Calculated properties

When substitutional zinc (Zn_Hf) near the interface in an amorphous HfO$_{2}$-on-In$_{3}$GaZn$_{2}$O$_{8}$ stack, both layers amorphous (2.5 Å into the amorphous HfO2 from interface 2, at a site bonded to 7 O) is calculated with TASK (remark: one site in one model; a metastable level in HSE06; the same calculation in HSE06 missed its lab check), the Fermi level above the amorphous In$_{3}$GaZn$_{2}$O$_{8}$ VBM at which charge states -1 and -2 have equal formation energy is 0.21 eV.